When the (11-20) facet of CoCu3Al6 [#156] (8.1 Å slab) is calculated with DFT-r2SCAN, the surface energy per unit area is 1.47 J m-2.
We ran DFT-PBEsol on CoRuP2 [#11] and found that its bulk modulus B0 is 226 GPa.
We ran WC on the (100) facet of Sr2Pt4Si3 [#119] (4.1 Å slab) and found that its work function is 3.31 eV.
When the neutral Kr interstitial in EuMg2Sb2 [#164] (30-site supercell, all Δμ = 0 relative to the elemental phases) is calculated with MACE-MPA-0 (machine-learned potential), the energy of formation is 0.89 eV.
We ran DFT-PBEsol on Ti4C2SnPb [#10] and found that its bulk modulus B0 is 132 GPa.
When S at the Se position (site 1 of 3) in Ag3PSe4 [#31] (1/16 substitution) is calculated with vdW-DF3-opt2, the calculated largest eigenvalue gap in the neighborhood of the Fermi level is 0.372 eV and the calculated HOMO-LUMO gap is 0.372 eV.
We ran DFT-HSE06 on Ag4Al3GaSe8 [#1] and found that its calculated bandgap energy is 2.17 eV.
When Sn3Ge11 [R3m] is calculated with DFT-HSE06, the DOS within ~0.4 eV of EF is 0.029 states/eV per atom.
We ran PBEsol+DMFT on the (001) facet of MnP-type FeAs (5.9 Å slab) (remark: not the ground state) and found that its maximum dynamically screened moment of a d shell in the paramagnetic state is 1.666 Bohr magnetons, its largest unscreened (instantaneous) d-shell local moment is 2.222 Bohr magnetons and its m*/m_band is 3.006.
We ran DFT-r2SCAN on Li2AgAsSe4 [#121] and found that its mean atomic volume is 24.3 Å^3/atom.
When neutral antisite Au on the Al sublattice in MgScAu4Al2 [#166] (32 atoms per supercell) is calculated with DFT (LDA), the DOS within ~0.4 eV of EF is 0.395 states/eV per atom.
We ran PET-OMAD-S (machine-learned potential) on the (100) facet of Pd4Au3Sn [#139] (10.4 Å slab) and found that its surface energy per unit area is 1.36 J m-2.
We ran r2SCAN+D3(BJ) on a neutral Ga vacancy in InGaSSe [C2/m] (24-atom cell) and found that its mean outward displacement of first-shell atoms from the defect site is 0.328 Å and its maximum host-atom displacement is 0.826 Å.
When Zn substituting for Pd (site 1 of 3) in Pd4Ni2Ge2Si [Amm2] (1 in 16) is calculated with DFT-r2SCAN, the lattice parameter a is 3.503 Å, the length of lattice vector b is 10.97 Å, the c is 6.386 Å, the mean dopant–neighbour distance over the 11 closest atoms is 2.698 Å and the relative change in mean atomic volume is 0.097 %.
We ran r2SCAN+rVV10 on the (100) facet of KAg2PSe4 [#121] (10.3 Å slab) and found that its E_vac − E_CBM is 3.53 eV.
We ran PET-OMAD-S (machine-learned potential) on a neutral native Se interstitial in La2AsSe [#123] (32-site supercell, all Δμ = 0 relative to the elemental phases) and found that its energy of formation is 0.07 eV.